{"compound": "a-MoO3 with 4.1 OH/nm² (Mo native oxide model)", "system": "butanethiol adsorbed, 1.46 nm² supercell", "method": "transition-state theory on r2SCAN+rVV10", "remark": "not checked against measurements; one patch of a glass that a learned potential made", "Arrhenius desorption activation energy of the intact molecule at 250 °C [eV]": 0.78, "lg(A/s⁻¹) for desorption of the undissociated molecule, T = 250 °C": 17.7, "base-10 logarithm of the rate constant for desorption of the intact molecule in s⁻¹ at 150 °C": 8.4, "base-10 logarithm of the rate constant for desorption of the intact molecule in s⁻¹ at 250 °C": 10.2, "base-10 logarithm of the rate constant for desorption of the intact molecule in s⁻¹ at 350 °C": 11.4, "base-10 logarithm of the rate constant for desorption of the intact molecule in s⁻¹ at 450 °C": 12.2}
{"compound": "gas-phase abstraction Ir(acac)(CO)2 + H → Ir(CH3C(O)CHC(CH2)O)(CO)2 + H2", "system": "acac: acetylacetonate", "method": "PBE0-D3(BJ)//ωB97X-D3(BJ)", "remark": "the same calculation in ωB97M-V missed its lab check on activation energies", "enthalpy of activation at 298 K (doublet pathway, from separated reactants) [kJ/mol]": 15.3}
{"compound": "Ge", "space_group": "No. 227", "system": "(111) biaxial tension, equal in-plane strains, zero out-of-plane normal stress", "method": "DFT-r2SCAN", "frequency of the softest non-translational phonon mode in a small supercell under 16% biaxial strain (negative values denote imaginary modes) [THz]": 1.90}
{"compound": "B-Nb2O5", "space_group": "C2/c", "system": "Gd on Nb's site", "method": "DFT-r2SCAN", "dNN(Gd–O) at q = 0 [Å]": 2.12, "displacement of Gd from the lattice site in charge state 0 [Å]": 0.35, "dNN(Gd–O) at q = -2 [Å]": 2.13, "displacement of Gd from the lattice site in charge state -2 [Å]": 0.11}